DFT results

When a C atom (in C2H7OSi; bonded to 3 H and Si; one of 2 alike) of the adsorbed product of the step O-SiMe2(NMe2)* + H2O → O-SiMe2(OH)* + HNMe2 (earlier: SiMe2(NMe2)2 binds at O-H and loses NMe2 as HNMe2) on α-cristobalite SiO2(101) with 4.9 single silanols per nm² (coverage 0.61 per nm²) is calculated with PBEsol ΔSCF on r2SCAN+rVV10 geometries (remark: not checked against measurements; the product may have lower forms), the C 1s BE shift referenced to C attached to 3 H and one Si in BDMADMS vapor is 0.32 eV.